Computed values

Within hybrid DFT (HSE06), the (Ge_{Si}–Pt_{Si}) defect complex in Si (spin magnetic moments of 1 and 0 μB in charge states +1 and 0, respectively) (remark: the spin is unsure; the pair isn't bound at some charges) is found to have a transition level above valence band (+1/0) of 0.37 eV and a transition level below conduction band (+1/0) of 0.77 eV. Within r2SCAN+rVV10, As substituting for Se in free-standing monolayer 1T-SnSe2 (remark: the same atoms are lower as another defect; such values missed their lab check) is found to have a transition level above valence band (+2/+1) of -0.63 eV, a transition level below conduction band (+2/+1) of 1.73 eV, a transition level relative to the vacuum level (+2/+1) of -6.96 eV, a transition level above valence band (+1/-1) of 0.62 eV, a transition level below conduction band (+1/-1) of 0.49 eV and a transition level relative to the vacuum level (+1/-1) of -5.72 eV. Within DFT (r2SCAN), a single interstitial Rh atom in a-GeSe2 (averaged over the lowest-energy site in each cell) (remark: not checked against measurements; a learned potential made the glass; the guest binds to a flaw of the glass in some cells; a charge between them is left out, as it didn't stay on the guest; inside a band) is found to have a transition level above valence band (+3/+1) of -0.82 eV. Within G₀W₀@r2SCAN + r2SCAN relaxation energies, the Ag_{Hf} defect in monoclinic HfO2 (remark: less sure for a partly filled d or f shell; a charge may not be stable; the host's gap may be too narrow; not converged with the cell's size; not checked against measurements) is found to have a transition level above valence band (+1/0) of 0.98 eV. Within DFT (r2SCAN), Sn on Ga's site next to a vacancy of Ga in zinc-blende GaAs in F-43m (net spin 2 μB at charge 0 and 1 μB at charge -1) (remark: depends on the cell's size; this method missed its lab check) is found to have a transition level above valence band (0/-1) of 0.19 eV and a transition level below conduction band (0/-1) of 0.77 eV. Within HISS, the F_{O} defect in zircon (ZrSiO4) (spin magnetic moments of 0 and 1 μB in charge states +1 and 0, respectively) (remark: one charge is never the lowest (negative U); this method missed its lab check) is found to have a transition level above valence band (+1/0) of 6.39 eV and a transition level below conduction band (+1/0) of 1.03 eV. Within DD-r2SCAN, Al on C's site next to a vacancy of C in C in Fd-3m (net spin 2 μB at charge -1 and 1 μB at charge -2) is found to have a transition level above valence band (-1/-2) of 2.94 eV and a transition level below conduction band (-1/-2) of 2.64 eV. The V_{As} defect in cubic BAs in F-43m, #216 (spin magnetic moments of 0 and 1 μB in charge states +1 and 0, respectively) was studied in HISS (remark: the same atoms are lower as another defect; this method missed its lab check), where its transition level above valence band (+1/0) equals 0.94 eV and its transition level below conduction band (+1/0) equals 1.21 eV.